Calculated properties

W-for-Si substitution at the CSL interface of tetragonal WSi2(110) and TiN(111) (Ti-terminated), antisite coverage of 1 per 0.71 nm², lattice matching 4:9 (surface cells), θ = 0.2°, ε(TiN) = 1.2%, 0.4% by r2SCAN (remark: not checked against measurements; an idealized interface, with no sites tried inside the TiN) => min E_seg vs. substitutional solute in bulk WSi2 (E_seg < 0: segregation favored) -2.53 eV
Al on the Si site at the (112)[1-10] symmetric tilt grain boundary in C11b WSi2, on an Si site in the boundary plane, one solute per 0.82 nm² by r2SCAN (remark: not checked against measurements; the solute relaxes over 1 Å off that site) => segregation energy E_seg (zero: solute substituting in bulk WSi2, negative: bound) 0.13 eV